DFT results

Ni_Ga in ordered Ga0.5Al0.5Sb (P-4m2) (ordered phase of the alloy) was studied in r2SCAN+rVV10, where its Bader charge of the Ni atom in charge state 0 equals 0.07 e, its Bader charge of the Ni atom in charge state -1 equals 0.05 e and its Bader charge of the Ni atom in charge state -2 equals -0.08 e.